formula, symmetry, case, theory, workfunction [eV]
NiIrCr(010) surface, "P21/m, #11", t_film = 8.3 Å, TM, 5.3